Computed values

tetragonal RaFeBr₄ (I4₁22); HSE06 hybrid DFT; calculated direct band gap 3.61 eV; bandgap calculated with spin–orbit coupling (SOC) 3.52 eV
cubic Fr₂NaMoI₆ (Fm3̄m); HSE06 hybrid DFT; calculated direct band gap 2.56 eV
rhombohedral Rb₃NaNp₃S₈ (R3̄m); HSE06 hybrid DFT; calculated direct band gap 2.35 eV
LaRuO4F (C2/m); HSE06 hybrid DFT; calculated direct band gap 2.35 eV
orthorhombic SrSnTeSe (Pmm2); HSE06 hybrid DFT; calculated direct band gap 0.89 eV; bandgap calculated with spin–orbit coupling (SOC) 0.56 eV; calculated minimum direct band gap with spin-orbit coupling 0.68 eV
monoclinic K₂AcSbTe₄ (P2/m); HSE06 hybrid DFT; calculated direct band gap 1.90 eV; bandgap calculated with spin–orbit coupling (SOC) 1.49 eV; calculated minimum direct band gap with spin-orbit coupling 1.69 eV
monoclinic Sr₂OsN₄ (P2₁/m); HSE06 hybrid DFT; calculated direct band gap 2.77 eV; bandgap calculated with spin–orbit coupling (SOC) 2.74 eV; calculated minimum direct band gap with spin-orbit coupling 2.78 eV
wurtzite CoO (P63mc); HSE06 hybrid DFT; calculated direct band gap 2.22 eV
monoclinic Rb₃TlO₃ (P2₁/c); HSE06 hybrid DFT; calculated direct band gap 2.86 eV; bandgap calculated with spin–orbit coupling (SOC) 2.85 eV; calculated minimum direct band gap with spin-orbit coupling 2.87 eV
CaPdVO5 (P-1); HSE06 hybrid DFT; calculated direct band gap 1.08 eV
triclinic Na₂CuPuCl₈ (P1̄); HSE06 hybrid DFT; calculated direct band gap 2.25 eV
monoclinic Na₂DyBiS₄ (P2/m); HSE06 hybrid DFT (remark: 4f levels left out); calculated direct band gap 2.89 eV
monoclinic Cs₂PbV₃F₁₂ (C2/m); HSE06 hybrid DFT; calculated direct band gap 1.01 eV; bandgap calculated with spin–orbit coupling (SOC) 1.01 eV
rhombohedral RbTlAl₂Cl₈ (R3̄); r²SCAN+rVV10; calculated direct band gap 5.29 eV; bandgap calculated with spin–orbit coupling (SOC) 4.84 eV
rhombohedral GaAlSbAs (R3m); HSE06 hybrid DFT; calculated direct band gap 0.22 eV; bandgap calculated with spin–orbit coupling (SOC) 0.00 eV
orthorhombic CsRb₂AlBi₂ (Ibam); HSE06 hybrid DFT; calculated direct band gap 0.58 eV; bandgap calculated with spin–orbit coupling (SOC) 0.29 eV; calculated minimum direct band gap with spin-orbit coupling 0.29 eV